Simulation summary

DFT-r2SCAN gives Ga3La2C [Imm2, No. 44] a ΔHf of -0.4 eV/atom.

SCAN gives SrAgZn [Imm2] (remark: doubtful: it includes the strain energy of another functional's geometry) a ΔHf of -0.3 eV/atom.

DFT-r2SCAN predicts that Nb5Ge [P2/m, No. 10] has a lattice parameter along the a axis of 4.430 Å, a cell parameter along the b axis of 3.471 Å, a lattice parameter c of 7.166 Å, a volumetric mass density of 8.511 g/cm^3, an average nearest-neighbour interatomic distance of 2.801 Å and a mean separation ⟨d⟩ between germanium and its 14 closest neighbors of 3.005 Å.

evGW0@PBEsol gives sinoite (Si2N2O) a calculated direct band gap of 7.255 eV.

DFT-HSE06 gives NbTa2Li3O9 [Cmmm, No. 65] a calculated band gap Eg of 3.5 eV.

DFT-r2SCAN predicts that CdNaKSe2 [I-4m2, No. 119] has a volumetric mass density of 3.895 g/cm^3, an average nearest-neighbour interatomic distance of 2.944 Å, a lattice parameter along the a axis of 4.459 Å, a lattice parameter c of 14.26 Å and an average of the 4 shortest interatomic distances from the Se site of 2.754 Å.

vdW-DF2 gives Mg2Al2Te4Se [P-3m1] (remark: without LO-TO splitting) a highest phonon wavenumber at q = 0 (without LO–TO splitting) of 369 1/cm.

DFT (LDA) gives CsRbTe [F-43m] an elastic stiffness c44 of 4.35 GPa, a Voigt-Reuss-Hill Poisson ratio ν_VRH of 0.362, an isotropic aggregate VP of 2.478 km/s, an aggregate shear-wave velocity VS of 1.152 km/s and an elastic-constant Debye temperature TD of 104.7 K.